Computed values

According to r²SCAN+SOC, the AlAuC2V4 (11-20) surface (P-6m2) (thickness t = 7.2 Å) (remark: doubtful: it includes the strain energy of another functional's geometry) has a surface energy of 2.84 J/m². At the SevenNet-l3i5 (machine-learned potential) level, the Ag2Pd7 (10-10) surface (P-31m) (thickness t = 8.3 Å) shows a surface energy of 1.30 J/m². At the PET-OMAD-S (machine-learned potential) level, the AlHg2KS4 (100) surface (I222) (thickness t = 12.8 Å) shows a surface energy of 0.46 J/m². At the HSE12s level, the CuPd2Pt (001) surface (Cmcm) (thickness t = 7.6 Å) (remark: doubtful: it includes the strain energy of another functional's geometry) shows a surface energy of 1.53 J/m². At the SevenNet-l3i5 (machine-learned potential) level, the C40 chromium disilicide (0001) surface (thickness t = 8.4 Å) shows a surface energy of 1.35 J/m². At the r²SCAN+rVV10 level, the ScTi3 (001) surface (Cmcm) (thickness t = 9.3 Å) (remark: doubtful: it includes the strain energy of another functional's geometry) shows a surface energy of 1.98 J/m². According to PET-MAD-S 1.6+D3(BJ) (machine-learned potential), the (10-11) surface of WN2 (P6422) (15.8 Å film) has a surface energy of 1.59 J/m². According to hybrid DFT (HSE06), the Al2AsGaSb2 (100) surface (I-4m2) (thickness t = 10.6 Å) has a surface energy of 0.63 J/m².